Relaxed structures from a DFT study of an adatom of Ga on free-standing monolayer 2H-WSe2

They can include metastable forms and reference structures, such as a clean host or a free molecule. Learned potentials proposed many of the starting structures, and made any amorphous part.

A slab (GaSe72W36, charge -2, net moment 1 μB), relaxed in r2SCAN+rVV10:
109
Lattice="19.7951 0 0 -9.8975 17.143 0 0 0 19" pbc="T T F"
Se 3.33 1.926 6.8
Se 6.567 1.923 7.025
Se 9.89 1.903 6.991
Se 13.196 1.908 7.002
Se 16.493 1.901 6.988
Se 1.634 4.731 7.038
Se -1.662 4.771 7.004
Se 4.943 4.75 7.011
Se 8.241 4.764 6.994
Se 11.54 4.759 6.998
Se 14.837 4.76 7.001
Se -3.302 7.626 6.998
Se 0.001 7.627 6.983
Se 3.295 7.613 6.994
Se 6.589 7.619 6.993
Se 9.89 7.62 6.997
Se 13.191 7.62 6.99
Se -4.947 10.477 6.996
Se -1.651 10.483 6.999
Se 1.652 10.48 7.003
Se 4.949 10.482 7.002
Se 8.249 10.483 7.006
Se 11.54 10.476 6.999
Se -6.601 13.316 6.993
Se -3.299 13.34 6.984
Se -0.002 13.344 7.002
Se 3.305 13.343 6.997
Se 9.893 13.343 6.991
Se 6.611 13.351 7.018
Se -1.666 16.2 6.995
Se 1.647 16.196 7.001
Se 4.961 16.202 7.014
Se 8.281 16.218 7.036
Se 0.035 1.939 7.075
Se -8.215 16.201 7.068
Se -5.003 16.203 7.05
W 0.012 0.006 8.712
W 6.597 0.005 8.664
W 9.888 0.006 8.661
W 13.192 0.008 8.667
W 16.5 0.029 8.683
W 3.288 0.254 8.677
W 1.884 2.758 8.677
W 4.816 2.811 8.674
W 14.852 2.849 8.669
W 8.262 2.869 8.662
W 11.537 2.851 8.661
W 18.069 2.885 8.674
W 3.302 5.723 8.664
W 6.607 5.722 8.662
W 9.89 5.715 8.659
W 13.186 5.722 8.658
W 16.483 5.723 8.662
W -0.042 5.755 8.668
W -1.637 8.576 8.66
W 1.644 8.566 8.661
W 4.944 8.569 8.661
W 8.235 8.569 8.661
W 11.547 8.567 8.658
W 14.835 8.572 8.657
W -3.298 11.445 8.66
W -0.002 11.437 8.66
W 3.301 11.443 8.663
W 6.6 11.433 8.667
W 9.898 11.446 8.669
W 13.196 11.421 8.662
W -4.955 14.224 8.668
W 11.546 14.205 8.675
W -1.662 14.295 8.661
W 1.658 14.29 8.663
W 4.943 14.293 8.672
W 8.275 14.291 8.683
Se 6.577 1.921 10.31
Se 9.89 1.904 10.331
Se 13.188 1.911 10.328
Se 0.03 2.001 10.322
Se 1.642 4.747 10.299
Se -1.672 4.79 10.332
Se 4.947 4.76 10.324
Se 8.244 4.765 10.327
Se 11.539 4.762 10.32
Se 14.832 4.77 10.324
Se -3.305 7.631 10.319
Se 0 7.635 10.342
Se 3.295 7.617 10.329
Se 6.59 7.619 10.329
Se 9.892 7.619 10.32
Se 13.192 7.62 10.325
Se -4.945 10.472 10.322
Se -1.652 10.482 10.32
Se 1.649 10.48 10.319
Se 4.945 10.477 10.324
Se 8.248 10.474 10.324
Se 11.545 10.466 10.326
Se -6.59 13.298 10.344
Se -3.293 13.335 10.341
Se -0.003 13.342 10.32
Se 3.297 13.338 10.334
Se 6.598 13.336 10.331
Se -8.162 16.167 10.33
Se -4.985 16.203 10.288
Se -1.662 16.199 10.328
Se 1.641 16.195 10.325
Se 4.942 16.2 10.334
Se 16.478 1.915 10.369
Se 9.896 13.322 10.366
Se 8.234 16.192 10.363
Se 3.33 1.925 10.569
Ga 0.222 0.153 12.2

A slab (GaSe72W36, charge +1), relaxed in HSE06:
109
Lattice="19.7233 0 0 -9.8616 17.0809 0 0 0 19" pbc="T T F"
Se 0.005 1.891 6.85
Se 3.294 1.902 6.814
Se 6.58 1.902 6.803
Se 9.867 1.902 6.797
Se 13.155 1.902 6.803
Se 16.44 1.902 6.816
Se -1.64 4.741 6.813
Se 1.651 4.741 6.813
Se 4.937 4.747 6.803
Se 8.224 4.748 6.795
Se 11.51 4.748 6.795
Se 14.797 4.747 6.803
Se -3.282 7.593 6.799
Se 0.005 7.589 6.804
Se 3.293 7.594 6.799
Se 6.581 7.594 6.796
Se 9.867 7.594 6.795
Se 13.154 7.594 6.797
Se -4.927 10.442 6.799
Se -1.639 10.441 6.798
Se 1.65 10.441 6.798
Se 4.938 10.442 6.799
Se 8.225 10.441 6.803
Se 11.509 10.441 6.803
Se -6.576 13.29 6.813
Se -3.287 13.291 6.804
Se 0.006 13.289 6.798
Se 3.298 13.291 6.804
Se 6.587 13.29 6.814
Se 9.867 13.286 6.815
Se -8.221 16.139 6.85
Se -4.93 16.14 6.813
Se -1.639 16.136 6.799
Se 1.65 16.136 6.799
Se 4.942 16.14 6.814
Se 8.231 16.14 6.85
W 0.005 0.003 8.52
W 3.306 0.019 8.486
W 6.585 0.005 8.467
W 9.867 0.005 8.46
W 13.15 0.006 8.467
W 16.429 0.019 8.488
W 1.669 2.854 8.486
W 4.943 2.854 8.472
W 8.226 2.852 8.46
W 11.508 2.852 8.46
W 14.791 2.854 8.473
W 18.065 2.854 8.487
W -3.286 5.7 8.467
W 0.005 5.694 8.472
W 3.297 5.7 8.467
W 6.583 5.698 8.46
W 9.867 5.697 8.458
W 13.151 5.698 8.46
W -4.927 8.543 8.46
W -1.639 8.543 8.462
W 1.65 8.543 8.462
W 4.938 8.543 8.46
W 8.224 8.54 8.46
W 11.51 8.54 8.46
W -6.568 11.385 8.467
W -3.282 11.389 8.462
W 0.006 11.39 8.46
W 3.294 11.39 8.462
W 6.58 11.385 8.467
W 9.867 11.383 8.473
W -4.928 14.239 8.473
W -1.638 14.238 8.462
W 1.649 14.238 8.462
W 4.939 14.239 8.473
W 8.231 14.218 8.488
W 11.504 14.217 8.487
Se 3.316 1.915 10.15
Se 6.592 1.904 10.128
Se 9.867 1.902 10.123
Se 13.142 1.905 10.129
Se 8.227 4.75 10.122
Se 11.508 4.75 10.122
Se -1.647 4.765 10.137
Se 1.659 4.764 10.136
Se 4.945 4.756 10.128
Se 14.789 4.757 10.129
Se -3.284 7.6 10.125
Se 0.006 7.6 10.126
Se 3.295 7.6 10.125
Se 6.581 7.594 10.123
Se 9.867 7.591 10.122
Se 13.153 7.594 10.123
Se -4.922 10.436 10.126
Se -1.637 10.442 10.123
Se 1.648 10.442 10.123
Se 4.933 10.436 10.125
Se 8.221 10.429 10.129
Se 11.514 10.429 10.129
Se -6.559 13.271 10.137
Se -3.277 13.286 10.126
Se 0.005 13.287 10.123
Se 3.288 13.285 10.127
Se 6.57 13.271 10.137
Se -4.906 16.135 10.136
Se -1.632 16.135 10.125
Se 1.643 16.135 10.126
Se 4.916 16.135 10.137
Se 0.007 1.948 10.152
Se 16.417 1.916 10.152
Se 9.868 13.26 10.152
Se -8.171 16.112 10.152
Se 8.183 16.111 10.154
Ga 0.01 0.006 12.205

A slab (GaSe72W36, net moment 1 μB), relaxed in HSE06:
109
Lattice="19.7233 0 0 -9.8616 17.0809 0 0 0 19" pbc="T T F"
Se 0 1.897 6.721
Se 3.283 1.899 6.729
Se 6.574 1.899 6.724
Se 9.862 1.899 6.721
Se 13.149 1.899 6.724
Se 16.44 1.899 6.729
Se -1.644 4.741 6.729
Se 1.644 4.741 6.729
Se 4.931 4.746 6.724
Se 8.218 4.746 6.722
Se 11.505 4.746 6.722
Se 14.793 4.746 6.724
Se -3.287 7.591 6.725
Se 0 7.589 6.725
Se 3.287 7.591 6.725
Se 6.575 7.593 6.723
Se 9.862 7.592 6.721
Se 13.149 7.593 6.723
Se -4.931 10.44 6.723
Se -1.644 10.439 6.724
Se 1.644 10.439 6.724
Se 4.932 10.44 6.723
Se 8.22 10.44 6.726
Se 11.503 10.44 6.726
Se -6.58 13.288 6.73
Se -3.291 13.287 6.727
Se 0 13.286 6.723
Se 3.291 13.287 6.727
Se 6.58 13.288 6.73
Se 9.862 13.277 6.702
Se -8.22 16.132 6.745
Se -4.929 16.137 6.724
Se -1.643 16.132 6.723
Se 1.643 16.132 6.723
Se 4.929 16.137 6.724
Se 8.22 16.132 6.745
W 0 0.026 8.402
W 3.305 0.008 8.39
W 6.577 0.001 8.386
W 9.862 0.002 8.384
W 13.147 0.001 8.386
W 16.419 0.008 8.39
W -1.635 2.843 8.393
W 1.636 2.843 8.393
W 8.22 2.849 8.384
W 11.504 2.849 8.384
W 4.932 2.85 8.387
W 14.791 2.85 8.387
W 0 5.694 8.389
W 3.29 5.693 8.387
W 6.575 5.694 8.384
W 9.862 5.695 8.383
W 13.148 5.694 8.384
W 16.434 5.693 8.387
W -4.931 8.542 8.385
W -1.642 8.54 8.386
W 1.643 8.54 8.386
W 4.932 8.542 8.385
W 8.22 8.539 8.384
W 11.504 8.539 8.384
W -6.574 11.385 8.386
W -3.288 11.386 8.386
W 0 11.389 8.386
W 3.289 11.386 8.386
W 6.574 11.385 8.386
W 9.862 11.398 8.388
W -4.932 14.244 8.389
W -1.642 14.235 8.386
W 1.643 14.235 8.386
W 4.932 14.244 8.389
W 8.25 14.209 8.387
W 11.474 14.209 8.387
Se 6.579 1.9 10.047
Se 9.862 1.9 10.046
Se 13.145 1.9 10.047
Se 4.934 4.748 10.048
Se 8.219 4.746 10.046
Se 11.504 4.746 10.046
Se 14.79 4.748 10.048
Se -3.288 7.592 10.047
Se 0 7.592 10.049
Se 3.288 7.593 10.047
Se 6.576 7.592 10.046
Se 9.862 7.591 10.047
Se 13.148 7.592 10.046
Se -4.931 10.438 10.048
Se -1.643 10.439 10.047
Se 1.643 10.439 10.047
Se 4.931 10.438 10.048
Se 8.219 10.437 10.047
Se 11.505 10.437 10.047
Se -6.58 13.283 10.044
Se -3.288 13.286 10.046
Se 0 13.286 10.048
Se 3.288 13.286 10.046
Se 6.581 13.283 10.044
Se -1.64 16.133 10.047
Se 1.641 16.133 10.047
Se 0 1.906 10.076
Se 3.291 1.904 10.054
Se 16.432 1.904 10.054
Se -1.645 4.748 10.052
Se 1.645 4.748 10.052
Se 9.862 13.283 10.082
Se -8.208 16.123 10.056
Se -4.919 16.136 10.054
Se 4.92 16.136 10.054
Se 8.208 16.123 10.056
Ga 9.862 16.397 12.298

A slab (GaSe72W36, net moment 1 μB), relaxed in HSE06:
109
Lattice="19.7233 0 0 -9.8616 17.0809 0 0 0 19" pbc="T T F"
Se -0.001 1.9 6.725
Se 3.286 1.904 6.719
Se 6.574 1.905 6.716
Se 9.861 1.905 6.716
Se 13.149 1.905 6.719
Se 16.436 1.9 6.724
Se -1.644 4.748 6.72
Se 1.642 4.749 6.72
Se 14.793 4.749 6.72
Se 4.931 4.751 6.717
Se 8.218 4.751 6.715
Se 11.505 4.751 6.717
Se -3.288 7.597 6.719
Se 0 7.597 6.719
Se 3.287 7.598 6.717
Se 6.576 7.599 6.719
Se 9.859 7.599 6.719
Se 13.148 7.598 6.717
Se -4.935 10.446 6.722
Se -1.644 10.445 6.718
Se 1.647 10.446 6.721
Se 4.936 10.447 6.724
Se 8.217 10.437 6.697
Se 11.499 10.446 6.723
Se -6.573 13.296 6.718
Se -3.287 13.291 6.718
Se -0.001 13.291 6.718
Se 3.285 13.296 6.718
Se 6.576 13.291 6.74
Se 9.859 13.291 6.74
Se -8.223 16.139 6.724
Se -4.932 16.139 6.719
Se -1.644 16.139 6.716
Se 1.643 16.139 6.719
Se 4.934 16.138 6.725
Se 8.218 16.136 6.718
W 3.287 0.009 8.383
W 6.575 0.007 8.379
W 9.86 0.007 8.378
W 13.147 0.009 8.382
W 16.444 0.003 8.388
W 19.716 0.002 8.389
W -1.644 2.853 8.384
W 1.645 2.852 8.382
W 4.931 2.853 8.379
W 8.218 2.854 8.378
W 11.504 2.853 8.379
W 14.79 2.852 8.382
W -3.287 5.699 8.381
W -0.001 5.699 8.381
W 3.287 5.701 8.379
W 6.576 5.698 8.378
W 9.859 5.698 8.378
W 13.148 5.7 8.38
W -4.932 8.545 8.38
W -1.644 8.547 8.38
W 1.644 8.545 8.38
W 4.93 8.544 8.38
W 11.505 8.544 8.38
W 8.218 8.557 8.381
W -6.577 11.403 8.383
W -3.287 11.393 8.38
W -0.001 11.394 8.38
W 3.288 11.402 8.383
W 6.604 11.369 8.382
W 9.831 11.368 8.381
W -8.202 14.248 8.385
W -4.929 14.241 8.381
W -1.644 14.242 8.379
W 1.641 14.241 8.381
W 4.914 14.246 8.385
W 8.217 14.263 8.398
Se 0.001 1.907 10.047
Se 3.29 1.906 10.043
Se 6.575 1.905 10.04
Se 9.86 1.905 10.04
Se 13.146 1.907 10.043
Se 16.434 1.907 10.047
Se -1.644 4.752 10.044
Se 1.644 4.752 10.042
Se 4.932 4.751 10.04
Se 8.218 4.75 10.041
Se 11.503 4.751 10.04
Se 14.791 4.752 10.042
Se -3.287 7.598 10.042
Se -0.001 7.598 10.042
Se 3.287 7.597 10.042
Se 6.575 7.596 10.041
Se 9.86 7.596 10.041
Se 13.148 7.597 10.042
Se -4.933 10.445 10.04
Se -1.644 10.444 10.042
Se 1.644 10.445 10.04
Se 4.936 10.441 10.039
Se 11.499 10.441 10.039
Se -6.563 13.294 10.049
Se -3.285 13.292 10.041
Se -0.003 13.292 10.041
Se 3.276 13.294 10.049
Se -8.214 16.143 10.05
Se -4.927 16.14 10.042
Se -1.644 16.14 10.041
Se 1.639 16.14 10.042
Se 4.926 16.143 10.048
Se 8.218 10.443 10.076
Se 6.564 13.281 10.052
Se 9.872 13.281 10.051
Se 8.218 16.146 10.07
Ga 8.231 13.519 12.303

A slab (GaSe72W36, net moment 1 μB), relaxed in HSE06:
109
Lattice="19.7233 0 0 -9.8616 17.0809 0 0 0 19" pbc="T T F"
Se 0.004 1.895 6.744
Se 3.291 1.893 6.727
Se 6.58 1.897 6.722
Se 9.868 1.897 6.721
Se 13.157 1.898 6.723
Se 16.436 1.9 6.701
Se -1.639 4.738 6.727
Se 1.653 4.743 6.721
Se 4.937 4.743 6.721
Se 8.225 4.743 6.719
Se 11.511 4.744 6.719
Se 14.798 4.741 6.723
Se -3.282 7.59 6.721
Se 0.005 7.586 6.725
Se 3.293 7.591 6.72
Se 6.581 7.59 6.718
Se 9.868 7.59 6.719
Se 13.155 7.59 6.721
Se -4.926 10.439 6.723
Se -1.639 10.438 6.722
Se 1.649 10.438 6.72
Se 4.936 10.437 6.72
Se 8.225 10.437 6.721
Se 11.511 10.438 6.722
Se -6.572 13.286 6.727
Se -3.284 13.286 6.723
Se 0.005 13.285 6.722
Se 3.296 13.287 6.725
Se 6.583 13.281 6.721
Se 9.87 13.288 6.727
Se -8.215 16.132 6.722
Se -4.929 16.133 6.727
Se -1.64 16.131 6.723
Se 1.65 16.131 6.721
Se 4.941 16.135 6.727
Se 8.224 16.134 6.744
W 6.58 0.002 8.385
W 9.868 -0.001 8.383
W 13.152 0 8.384
W 16.435 0.038 8.386
W 4.939 2.846 8.385
W 8.224 2.846 8.382
W 11.51 2.848 8.382
W 14.808 2.841 8.386
W 18.049 2.832 8.386
W 1.663 2.857 8.388
W -3.284 5.694 8.384
W 0.012 5.687 8.386
W 3.294 5.695 8.383
W 6.582 5.694 8.381
W 9.868 5.692 8.381
W 13.152 5.692 8.382
W -4.925 8.539 8.383
W -1.64 8.539 8.383
W 1.65 8.54 8.383
W 4.938 8.539 8.381
W 8.224 8.538 8.381
W 11.511 8.539 8.382
W -6.571 11.385 8.385
W -3.282 11.388 8.384
W 0.006 11.386 8.383
W 3.292 11.386 8.383
W 6.579 11.384 8.383
W 9.869 11.384 8.385
W -8.212 14.242 8.392
W -4.926 14.233 8.387
W -1.639 14.233 8.384
W 1.648 14.235 8.383
W 4.945 14.23 8.386
W 8.221 14.215 8.387
W -9.837 17.069 8.402
W -6.576 17.076 8.392
Se 6.583 1.899 10.046
Se 9.868 1.898 10.043
Se 13.153 1.899 10.045
Se -1.643 4.741 10.043
Se 4.94 4.747 10.044
Se 8.225 4.745 10.043
Se 11.51 4.744 10.044
Se 14.796 4.744 10.045
Se -3.283 7.591 10.046
Se 0.005 7.59 10.043
Se 3.295 7.593 10.044
Se 6.581 7.59 10.043
Se 9.867 7.589 10.043
Se 13.154 7.59 10.043
Se -4.925 10.437 10.045
Se -1.638 10.438 10.045
Se 1.649 10.438 10.045
Se 4.935 10.434 10.044
Se 8.223 10.433 10.044
Se 11.511 10.434 10.046
Se -3.281 13.284 10.047
Se 0.005 13.284 10.045
Se 3.294 13.285 10.043
Se -1.637 16.132 10.045
Se 1.649 16.132 10.046
Se 4.936 16.137 10.043
Se 0.002 1.912 10.055
Se 3.299 1.899 10.052
Se 16.441 1.897 10.08
Se 1.658 4.752 10.051
Se -6.567 13.281 10.051
Se 6.577 13.273 10.051
Se 9.869 13.278 10.052
Se -8.206 16.127 10.073
Se -4.922 16.131 10.05
Se 8.209 16.127 10.055
Ga 19.125 0.343 12.299

A slab (GaSe72W36, charge -1), relaxed in HSE06:
109
Lattice="19.7233 0 0 -9.8616 17.0809 0 0 0 19" pbc="T T F"
Se 9.862 13.231 6.75
Se 0 1.862 6.939
Se 3.281 1.892 6.916
Se 6.577 1.905 6.912
Se 9.862 1.903 6.907
Se 13.147 1.905 6.912
Se 16.443 1.892 6.916
Se -1.642 4.728 6.928
Se 1.642 4.728 6.928
Se 4.93 4.742 6.916
Se 14.794 4.742 6.916
Se 8.219 4.753 6.91
Se 11.505 4.753 6.91
Se -3.287 7.588 6.916
Se 0 7.58 6.917
Se 3.287 7.588 6.916
Se 6.576 7.598 6.915
Se 9.862 7.597 6.906
Se 13.147 7.598 6.915
Se -4.936 10.445 6.906
Se -1.645 10.435 6.914
Se 1.646 10.435 6.914
Se 4.936 10.445 6.906
Se 8.227 10.452 6.925
Se 11.496 10.452 6.925
Se -3.288 13.283 6.905
Se 0 13.282 6.908
Se 3.289 13.283 6.905
Se -4.913 16.142 6.906
Se -1.639 16.13 6.909
Se 1.639 16.13 6.909
Se 4.913 16.142 6.906
Se -6.611 13.319 6.957
Se 6.611 13.318 6.956
Se -8.214 16.105 6.963
Se 8.215 16.105 6.962
W 3.348 0.016 8.582
W 6.586 0.005 8.572
W 9.862 0.004 8.568
W 13.138 0.005 8.572
W 16.376 0.015 8.582
W 1.646 2.829 8.594
W 4.928 2.845 8.579
W 14.796 2.845 8.579
W 18.078 2.829 8.594
W 8.223 2.855 8.57
W 11.501 2.855 8.57
W 0 5.687 8.585
W 3.29 5.691 8.579
W 6.575 5.696 8.573
W 9.862 5.702 8.571
W 13.149 5.696 8.573
W 16.433 5.691 8.579
W -4.929 8.549 8.573
W -1.641 8.535 8.575
W 1.642 8.535 8.575
W 4.93 8.549 8.573
W 8.228 8.538 8.575
W 11.495 8.538 8.575
W -6.571 11.38 8.573
W -3.293 11.387 8.572
W 0 11.387 8.571
W 3.294 11.387 8.572
W 6.572 11.38 8.574
W 9.862 11.468 8.584
W 8.419 14.139 8.58
W 11.304 14.139 8.58
W -1.643 14.226 8.57
W 1.643 14.226 8.57
W -4.892 14.269 8.576
W 4.892 14.269 8.576
W 9.862 17.077 8.617
Se 6.586 1.904 10.234
Se 9.862 1.902 10.23
Se 13.137 1.904 10.234
Se -1.648 4.743 10.244
Se 1.649 4.743 10.244
Se 4.936 4.746 10.237
Se 14.788 4.746 10.237
Se 8.221 4.751 10.232
Se 11.503 4.751 10.232
Se -3.289 7.594 10.235
Se 0 7.59 10.24
Se 3.29 7.594 10.235
Se 6.576 7.597 10.232
Se 9.862 7.594 10.241
Se 13.148 7.597 10.232
Se -4.934 10.445 10.239
Se -1.645 10.438 10.23
Se 1.645 10.438 10.23
Se 4.934 10.444 10.239
Se 8.22 10.447 10.231
Se 11.504 10.447 10.231
Se -6.606 13.308 10.194
Se -3.283 13.282 10.24
Se 0 13.283 10.233
Se 3.283 13.282 10.24
Se 6.606 13.307 10.195
Se -8.169 16.086 10.248
Se -4.894 16.141 10.248
Se -1.634 16.131 10.23
Se 1.634 16.131 10.23
Se 4.895 16.141 10.248
Se 8.17 16.087 10.248
Se 0 1.898 10.275
Se 3.3 1.896 10.257
Se 16.424 1.896 10.257
Se 9.862 13.246 10.429
Ga 9.862 16.694 12.25

A slab (GaSe72W36, charge +1), relaxed in rev-vdW-DF2:
109
Lattice="19.8263 0 0 -9.9132 17.1701 0 0 0 19" pbc="T T F"
Se 0.003 1.901 6.785
Se 3.307 1.906 6.776
Se 6.61 1.908 6.77
Se 9.913 1.908 6.77
Se 13.217 1.906 6.777
Se 16.52 1.901 6.785
Se -1.652 4.762 6.778
Se 1.654 4.768 6.773
Se 4.958 4.769 6.771
Se 8.262 4.768 6.77
Se 11.565 4.769 6.771
Se 14.869 4.768 6.774
Se -3.305 7.63 6.773
Se 0.001 7.63 6.774
Se 3.306 7.63 6.774
Se 6.611 7.63 6.777
Se 9.912 7.63 6.777
Se 13.217 7.631 6.774
Se -4.961 10.495 6.779
Se -1.652 10.493 6.774
Se 1.657 10.495 6.779
Se 4.962 10.493 6.786
Se 8.261 10.489 6.785
Se 11.559 10.493 6.786
Se -6.612 13.359 6.785
Se -3.304 13.356 6.773
Se 0.001 13.356 6.774
Se 3.308 13.359 6.786
Se 6.616 13.358 6.819
Se 9.905 13.358 6.819
Se -8.258 16.217 6.785
Se -4.956 16.218 6.776
Se -1.652 16.217 6.771
Se 1.652 16.218 6.776
Se 4.954 16.217 6.785
Se 8.261 16.206 6.819
W 0.022 0.002 8.476
W 3.311 0.003 8.465
W 6.612 0.003 8.455
W 9.911 0.003 8.455
W 13.211 0.003 8.465
W 16.5 0.002 8.476
W 1.658 2.864 8.46
W 4.961 2.862 8.455
W 8.262 2.861 8.452
W 11.563 2.862 8.455
W 14.866 2.864 8.46
W 18.175 2.856 8.465
W -3.305 5.722 8.456
W 0.002 5.722 8.456
W 3.307 5.722 8.455
W 6.61 5.719 8.455
W 9.913 5.719 8.455
W 13.216 5.722 8.455
W -4.957 8.584 8.456
W -1.652 8.584 8.455
W 1.654 8.583 8.456
W 4.957 8.579 8.461
W 8.261 8.577 8.466
W 11.565 8.579 8.461
W -3.304 11.448 8.456
W 0 11.448 8.456
W 3.308 11.448 8.466
W 6.617 11.425 8.477
W 9.905 11.425 8.477
W 13.214 11.448 8.466
W -8.247 14.325 8.476
W -4.951 14.311 8.46
W -1.652 14.31 8.455
W 1.647 14.311 8.461
W 4.943 14.325 8.477
W 8.261 14.307 8.51
Se 0.011 1.921 10.148
Se 3.314 1.915 10.142
Se 6.612 1.909 10.136
Se 9.911 1.909 10.136
Se 13.209 1.915 10.142
Se 16.513 1.922 10.148
Se -1.652 4.772 10.139
Se 1.656 4.773 10.139
Se 4.959 4.768 10.137
Se 8.262 4.765 10.137
Se 11.565 4.768 10.137
Se 14.868 4.773 10.139
Se -3.303 7.63 10.137
Se 0 7.63 10.137
Se 3.302 7.625 10.139
Se 6.607 7.618 10.143
Se 9.916 7.619 10.143
Se 13.221 7.626 10.139
Se -4.953 10.49 10.14
Se -1.652 10.492 10.137
Se 1.649 10.49 10.14
Se 4.948 10.476 10.149
Se 11.574 10.477 10.149
Se -6.59 13.355 10.149
Se -3.298 13.355 10.139
Se -0.005 13.354 10.139
Se 3.286 13.355 10.149
Se -4.945 16.22 10.142
Se -1.652 16.218 10.137
Se 1.641 16.22 10.142
Se 8.261 10.465 10.164
Se 6.567 13.329 10.16
Se 9.956 13.329 10.16
Se -8.237 16.229 10.163
Se 4.933 16.228 10.163
Se 8.261 16.264 10.16
Ga 8.259 14.306 12.23

A slab (GaSe72W36, net moment 1 μB), relaxed in rev-vdW-DF2:
109
Lattice="19.8263 0 0 -9.9132 17.1701 0 0 0 19" pbc="T T F"
Se 3.311 1.912 6.728
Se 9.913 1.909 6.748
Se 13.218 1.908 6.748
Se -1.656 4.77 6.745
Se 8.261 4.77 6.745
Se 11.564 4.77 6.744
Se 14.87 4.77 6.746
Se -3.304 7.632 6.744
Se 3.306 7.63 6.748
Se 6.61 7.63 6.748
Se 9.913 7.63 6.744
Se 13.218 7.631 6.74
Se -4.955 10.493 6.743
Se -1.65 10.494 6.744
Se 1.655 10.494 6.748
Se 8.261 10.493 6.748
Se 11.566 10.492 6.745
Se -6.61 13.351 6.745
Se 0.003 13.356 6.748
Se 3.31 13.358 6.75
Se -1.652 16.218 6.747
Se 0.004 1.904 6.778
Se 6.605 1.911 6.752
Se 16.523 1.902 6.755
Se 1.656 4.761 6.757
Se 4.957 4.765 6.752
Se 0.003 7.627 6.751
Se 4.96 10.496 6.751
Se -3.306 13.359 6.751
Se 6.614 13.358 6.757
Se 9.908 13.359 6.755
Se -8.262 16.222 6.777
Se -4.962 16.224 6.756
Se 1.656 16.217 6.751
Se 4.962 16.219 6.757
Se 8.269 16.221 6.757
W 3.313 0.045 8.438
W 6.613 0.003 8.432
W 9.913 0.001 8.429
W 13.218 0.005 8.433
W 1.695 2.847 8.438
W 4.946 2.855 8.437
W 8.262 2.867 8.429
W 11.566 2.864 8.428
W 14.865 2.864 8.432
W 18.156 2.876 8.433
W -3.306 5.727 8.427
W -0.007 5.717 8.433
W 3.309 5.726 8.432
W 6.614 5.722 8.429
W 9.914 5.724 8.426
W 13.216 5.727 8.425
W -1.652 8.588 8.427
W 1.656 8.586 8.43
W 4.958 8.585 8.43
W 8.264 8.585 8.428
W 11.568 8.582 8.425
W 14.868 8.584 8.424
W -6.606 11.444 8.427
W -3.302 11.445 8.427
W 0.001 11.447 8.428
W 6.613 11.445 8.433
W 9.914 11.442 8.431
W 3.306 11.45 8.431
W -4.966 14.306 8.432
W -1.649 14.311 8.429
W 1.656 14.308 8.431
W 4.958 14.309 8.437
W 8.262 14.318 8.443
W 11.569 14.285 8.432
W 6.618 17.166 8.443
W 9.898 17.162 8.462
Se 0.001 1.942 10.122
Se 6.613 1.91 10.114
Se 9.914 1.911 10.109
Se 13.214 1.912 10.113
Se 16.513 1.913 10.12
Se -1.663 4.781 10.117
Se 1.66 4.771 10.112
Se 4.961 4.771 10.114
Se 8.264 4.771 10.112
Se 11.565 4.772 10.109
Se 14.866 4.777 10.109
Se -3.307 7.635 10.108
Se 0.001 7.632 10.108
Se 3.306 7.633 10.113
Se 6.612 7.63 10.109
Se 9.915 7.629 10.109
Se 13.218 7.631 10.108
Se -4.955 10.489 10.108
Se -1.651 10.494 10.11
Se 1.652 10.494 10.111
Se 4.958 10.493 10.111
Se 8.263 10.488 10.113
Se 11.57 10.486 10.109
Se -6.604 13.34 10.116
Se 6.607 13.349 10.121
Se 9.914 13.345 10.12
Se -3.304 13.355 10.107
Se 0.001 13.354 10.111
Se 3.304 13.355 10.116
Se -8.231 16.199 10.121
Se -4.952 16.222 10.111
Se -1.65 16.217 10.112
Se 1.652 16.217 10.111
Se 4.951 16.217 10.121
Se 8.248 16.208 10.15
Se 3.312 1.912 10.156
Ga 0.331 0.194 12.272
